DFT results

compound, case, method, remark, result
C on Si's site with added H near the interface of HfO2 on Si(001), "3.2 Å into the Si from interface 1, the upper (001) face of Si against HfO2", HISS, one site in one model; the passivant doesn't stay bonded at the defect; its depth differs with its charge; the same calculation in HSE06 missed its lab check, "ε(+1/-1) − E_VBM, Si 1.32 eV"
oxygen vacancy near the interface of silicon (001) with SiO2, "within a-SiO2, 3.1 Å beyond interface 2, first shell of 2 Si", HSE06, one site in one model; one charge is only metastable; its rebonding leaves an atom further out short of a bond; the defect moves or rebonds away from this site; this method missed its lab check, "ε(0/-1) − E_VBM, Si 2.83 eV; CTL (0/-1) depth below the Si CBM -1.70 eV; defect level (0/-1) above EV of a-SiO2 6.64 eV; conduction band minimum of amorphous SiO2 minus the (0/-1) charge transition level 0.84 eV; ε(0/-2) − E_VBM, Si 2.56 eV; CTL (0/-2) depth below the Si CBM -1.44 eV"
an O vacancy near the interface of HfO2/SiO2 on Si(001), "2.3 Å into the amorphous SiO2 from interface 3, the second interface of SiO2 with HfO2, at a site bonded to 2 Si", TASK, one site in one model; one charge is only metastable; includes a wider rearrangement of the stack; not converged with the cell's size; the same calculation in HSE06 missed its lab check, "ε(+2/0) − E_VBM, Si -0.64 eV"
Si vacancy near the Si4O5N2/Si(001) interface, "located in Si, interface 1 at a distance of 1.0 Å", r²SCAN, one site in one model; the same calculation in HSE06 missed its lab check, "ε(+1/0) − E_VBM, Si 0.17 eV"
Hf on Si's site near the interface of Hf0.5Zr0.5O2/SiO2 on Si(001), "0.1 Å into the amorphous Hf0.5Zr0.5O2 from interface 2, the first interface of SiO2 with Hf0.5Zr0.5O2, at a site bonded to 4 O", TASK, one site in one model; one charge is only metastable; not converged with the cell's size; the same calculation in HSE06 missed its lab check, "ε(0/-1) − E_VBM, Si 2.35 eV"
interstitial O near the interface of Al2O3 on Si(001), "1.9 Å into the Si from interface 2, the lower (001) face of Si against Al2O3, bonded to 2 Si at charge 0, bonded to 2 Si at charge -2", TASK, one site in one model; a metastable level in HSE06; includes a wider rearrangement of the stack; its rebonding leaves an atom further out short of a bond; not converged with the cell's size; its depth differs with its charge; the same calculation in HSE06 missed its lab check, "ε(-1/-2) − E_VBM, Si 0.89 eV"
P substituting for Si near the interface between Si2N2O and Si(001), "located in Si, interface 1 at a distance of 3.5 Å", HSE06, one site in one model; one charge is only metastable; includes a wider rearrangement of the stack; an unsure charge correction; this method missed its lab check, "ε(+1/0) − E_VBM, Si 1.75 eV"
H interstitial near the Si(111) interface with Si3N4, "2.4 Å into Si from interface 2, 1 Si bonds at q = +1, 1 Si bonds at q = -1", TASK, one site in one model; one charge is only metastable; the same calculation in HSE06 missed its lab check, "ε(+1/0) − E_VBM, Si 1.42 eV; ε(+1/-1) − E_VBM, Si 1.16 eV"
vacant O site near the interface of the ZrO2/SiO2 stack on the (001) face of Si, "0.1 Å from the second SiO2/ZrO2 interface, numbered 3, into amorphous ZrO2, 1 Si + 2 Zr bonded", HISS, one site in one model; a metastable level in HSE06; a lower structure may be missing; the same calculation in HSE06 missed its lab check, "ε(+2/+1) − E_VBM, Si 1.25 eV"